{"formula": "Sc₂Mn₃Al", "sg": "R3̄m, No. 166", "xc": "DFT (PBEsol)", "energy of formation [eV/atom]": -0.2}
{"formula": "Zn₂InPN₄", "sg": "Pmn2₁, No. 31", "xc": "PET-MAD-S 1.6 (machine-learned potential)", "energy of formation [eV/atom]": -0.5}
{"formula": "BaSr2Al2SnO9", "sg": "P-3m1", "xc": "DFT (PBEsol)", "energy of formation [eV/atom]": -2.6}
{"formula": "ZrPdAg", "sg": "I4mm, No. 107", "xc": "r2SCAN+SOC", "energy of formation [eV/atom]": -0.5}
{"formula": "LaY₅P₂As₄", "sg": "C2/m, No. 12", "xc": "PET-OMat-S (machine-learned potential)", "energy of formation [eV/atom]": -1.6}
{"formula": "SrY₃Au₄Al₄", "sg": "Pm, No. 6", "xc": "MACE-MPA-0 (machine-learned potential)", "energy of formation [eV/atom]": -0.7}
{"formula": "Zr₂Ag₄Zn₃", "sg": "Fmmm, No. 69", "xc": "hybrid DFT (HSE06)", "remark": "doubtful: it includes the strain energy of another functional's geometry", "energy of formation [eV/atom]": -0.2}
{"formula": "NaBGeO4", "sg": "I-4", "xc": "mBEEF", "remark": "doubtful: it includes the strain energy of another functional's geometry", "energy of formation [eV/atom]": -2.3}
{"formula": "BaSr₃Sb₄H₄", "sg": "P1, No. 1", "xc": "PET-OMat-S (machine-learned potential)", "energy of formation [eV/atom]": -0.6}
{"formula": "BaSr3Ca2Tc2O12", "sg": "P-4", "xc": "DFT (PBEsol)", "energy of formation [eV/atom]": -2.5}
{"formula": "Hf₃C", "sg": "P6₃22, No. 182", "xc": "RPA@r2SCAN", "energy of formation [eV/atom]": -0.4}
{"formula": "Hf₄Zr₂FeAs₂", "sg": "Amm2, No. 38", "xc": "r2SCAN+rVV10", "energy of formation [eV/atom]": -0.6}
{"formula": "Ti₃Nb₃Rh₄Cu₄Al₂", "sg": "Fmm2, No. 42", "xc": "DFT (r2SCAN)", "energy of formation [eV/atom]": -0.3}
{"formula": "Sr₂Ir₂Sn", "sg": "C2/c, No. 15", "xc": "DFT (r2SCAN)", "energy of formation [eV/atom]": -0.6}
{"formula": "Hf₃Zr₃Ir₄Cu₂", "sg": "C2/m, No. 12", "xc": "DFT (r2SCAN)", "energy of formation [eV/atom]": -0.7}
{"formula": "GaGeSe", "sg": "R3̄m, No. 166", "xc": "r2SCAN+D3(BJ)", "energy of formation [eV/atom]": -0.4}
{"formula": "PH₄I", "sg": "P4/nmm, No. 129", "case": "ultrathin sheet, layer count 1", "xc": "r2SCAN+D3(BJ)", "energy of formation [eV/atom]": -0.1}
{"formula": "LaAu2ZnAl2", "sg": "P-3m1", "xc": "DFT (PBEsol)", "energy of formation [eV/atom]": -0.6}
{"formula": "Sr₂Ni₄MgZn₅", "sg": "Cmmm, No. 65", "xc": "AM05", "remark": "doubtful: it includes the strain energy of another functional's geometry", "energy of formation [eV/atom]": -0.2}
{"formula": "YNiIn2", "sg": "Cmcm", "xc": "DFT (PBEsol)", "energy of formation [eV/atom]": -0.5}
{"formula": "RbKH2I4", "sg": "I422", "xc": "hybrid DFT (HSE06)", "energy of formation [eV/atom]": -0.9}
{"formula": "Lu₃Au₅", "sg": "P6̄2m, No. 189", "xc": "optB88-vdW", "energy of formation [eV/atom]": -0.8}
{"formula": "Au₃CuIn", "sg": "Pmmn, No. 59", "xc": "hybrid DFT (HSE06)", "remark": "doubtful: it includes the strain energy of another functional's geometry", "energy of formation [eV/atom]": -0.1}
{"formula": "Sn₂Si₇C₃", "sg": "Cm, No. 8", "xc": "r2SCAN-L", "remark": "doubtful: it includes the strain energy of another functional's geometry", "energy of formation [eV/atom]": 0.4}
{"formula": "Ti₇Ni₆", "sg": "R3̄m, No. 166", "xc": "DFT (PBEsol)", "energy of formation [eV/atom]": -0.4}
{"formula": "SnWMoSe₅S", "sg": "Cm, No. 8", "xc": "rev-vdW-DF2", "energy of formation [eV/atom]": -0.4}
{"formula": "TaCoGe", "sg": "Pnma, No. 62", "xc": "DFT (LDA)", "remark": "doubtful: it includes the strain energy of another functional's geometry", "energy of formation [eV/atom]": -0.5}
{"formula": "Ba4Co4SiGe3", "sg": "I4mm", "xc": "DFT (PBEsol)", "energy of formation [eV/atom]": -0.4}
{"formula": "SrAuAg", "sg": "Pnma", "xc": "DFT (r2SCAN)", "energy of formation [eV/atom]": -0.6}
{"formula": "Ag₂HgI₄", "sg": "I4̄2m, No. 121", "xc": "r2SCAN+SOC", "remark": "doubtful: it includes the strain energy of another functional's geometry", "energy of formation [eV/atom]": -0.5}
{"formula": "Sn₅SiGe₄", "sg": "Cm, No. 8", "xc": "optB88-vdW", "remark": "doubtful: it includes the strain energy of another functional's geometry", "energy of formation [eV/atom]": 0.1}
{"formula": "Pd₃Al", "sg": "I4/mcm, No. 140", "xc": "r2SCAN-L", "remark": "doubtful: it includes the strain energy of another functional's geometry", "energy of formation [eV/atom]": -0.6}